Calculations on Mn₃Sb (manganese antimonide) [P6₃/mmc] with r²SCAN yield a modulus of rigidity (G) of 36 GPa and a Young's modulus of elasticity of 91 GPa.
Calculations on SrLaRh₂O₆ (strontium lanthanum rhodium oxide) [Pmn2₁] (double counting: following, bands: r2scan, kelvin: 600) with r2SCAN+DMFT at 600 K yield a resistivity change with the assumed scattering rate scaled by 0.1 of 59 %.